According to r2SCAN on r2SCAN+rVV10 geometries, HfS$_{2}$, P-3m1 phase, with 11.1% of Hf replaced by V (1.7 × 10^21 cm^-3) (ordered uncharged dopants in a bulk layered crystal, r2SCAN+rVV10-optimized lattice of the undoped material, spin-orbit effects ignored) (remark: not checked against measurements; the valence band edge is ill-defined) has a theoretical centre of the second-lowest majority-spin V d defect level in the gap relative to the valence-band edge of 0.65 eV, a theoretical bottom of the second-lowest majority-spin V d level in the gap (above the valence band edge) of 0.55 eV, a theoretical top of the second-lowest majority-spin V d level in the gap (above the valence band edge) of 0.68 eV, a fractional occupation of the second-lowest majority-channel V d level in the gap of 0.0 % and a share on V of the second-lowest majority-spin V d level in the gap of 79 %.